Calculations on an atomically thin sheet of HfNBr with PBEsol yield an E_vac − E_CBM of 4.22 eV. With PBEsol, we obtain for CsCl-type CsH(110) surface (space group Pm-3m) (t_film = 16.3 Å) an E_vac − E_CBM of 0.70 eV. Calculations on zinc-blende CdO(110) surface (t_film = 10.8 Å) with rSCAN yield an E_vac − E_CBM of 5.27 eV. Calculations on AlGaP2(11-20) surface (space group R3m) (t_film = 7.8 Å) with RPBE yield an E_vac − E_CBM of 3.97 eV. Calculations on an atomically thin sheet of WSSe (space group P3m1) (4 ML) with vdW-DF-cx (remark: doubtful) yield an E_vac − E_CBM of 4.50 eV. Calculations on Al2CO(010) surface (space group Ima2) (t_film = 7.8 Å) with LDA yield an E_vac − E_CBM of 3.94 eV. Calculations on a sheet of rhombohedral Sb2Se3 (space group R-3m) (3 layers) with PBE+D3(BJ) yield an E_vac − E_CBM of 4.92 eV. When Sb2Se3 (Pnma) is measured, the electron affinity is 4.15 eV. With PBEsol, we obtain for wurtzite MgTe(11-20) surface (space group P6_3mc) (t_film = 11.4 Å) an E_vac − E_CBM of 3.26 eV. With LDA, we obtain for a sheet of Li4OI2 an E_vac − E_CBM of 1.82 eV. With PBE, we obtain for NbGaO4(010) surface (space group Cmmm) (t_film = 10.0 Å) an E_vac − E_CBM of 5.68 eV. With rSCAN, we obtain for diamond cubic Si(110) surface (5.8 Å thick hydrogen-passivated film) an E_vac − E_CBM of 3.33 eV. Calculations on Ga5InP6(010) surface (space group Cm) (t_film = 5.8 Å) with PBEsol yield an E_vac − E_CBM of 5.13 eV. Calculations on Al3GaO6(11-20) surface (space group R-3) (t_film = 7.3 Å) with PBE0@PBE yield an E_vac − E_CBM of 3.47 eV. Calculations on the (001) surface of alpha-cristobalite SiO2 (space group P43212) (8.8 Å film) with PBE+rVV10L yield an E_vac − E_CBM of 4.56 eV. When SiO2 (amorphous) is measured, the electron affinity is 0.9 eV (300 K, approximate). With PBE, we obtain for the (100) surface of Si5C3Ge2 (space group C2) (7.6 Å film) an E_vac − E_CBM of 4.26 eV. Calculations on the (010) surface of SnSiO4 (space group Cmmm) (6.4 Å film) with PBEsol yield an E_vac − E_CBM of 5.93 eV. Calculations on a sheet of BN (space group P-6m2) (1 layer) with HSE06 yield an E_vac − E_CBM of 1.00 eV. Measurements on BN (cubic, F-43m) find an electron affinity of -0.3 eV. With optB88-vdW, we obtain for an atomically thin sheet of SnSiS2Se2 (space group Pm) (2 ML) (remark: doubtful) an E_vac − E_CBM of 5.69 eV. Calculations on Hg2CdSeTe2(11-20) surface (space group P3m1) (t_film = 9.2 Å) with r2SCAN+rVV10 yield an E_vac − E_CBM of 4.24 eV. With r2SCAN+rVV10, we obtain for a sheet of GaSe (space group P-6m2) (2 layers) an E_vac − E_CBM of 3.81 eV. As measured, GaSe (phase not stated) has an electron affinity of 3.35 eV. With PBE, we obtain for a neutral Te vacancy (site 5 of 6) in a sheet of Bi3SbTe6 (20-atom cell) (remark: doubtful) an E_vac − E_CBM of 4.35 eV. With PBE+D3(BJ), we obtain for an atomically thin sheet of Ga2In2SSe3 (space group Cm) (1-layer) (remark: doubtful) an E_vac − E_CBM of 4.22 eV. With PBE+D3(BJ), we obtain for an atomically thin sheet of TiHf2S6 (space group C2/m) (2 ML) an E_vac − E_CBM of 5.60 eV. With PBE, we obtain for cubic CoSe2(001) surface (space group Pa-3) (t_film = 5.8 Å) an E_vac − E_CBM of 4.56 eV.